Simulation summary

formula, symmetry, case, functional, result
tetragonal Li2PbMgSn2O8(100) slab, P43212, on: anion, r²SCAN, E_ads(H) on an anion -1.69 eV
monoclinic Na12Nb4O15(O2), Cm, -, HSE06, theoretical lowest direct bandgap 5.01 eV; theoretical band gap with SOC 5.01 eV; density ρ 3.76 g/cm³; formation energy with respect to competing phases 49 meV atom⁻¹